DFT results

O-site N dopant in low-density a-InGaZnO₄ (5.24 g/cc), EF at the CBM, chemical potentials referenced to ½N₂ and ½O₂ | DD-PBE0 (remark: a learned potential made the glass; not checked against measurements, and a related check on crystals missed) | standard deviation over sites of the formation energy (charge +1): 0.40 eV | standard deviation over sites of the formation energy (charge -1): 0.35 eV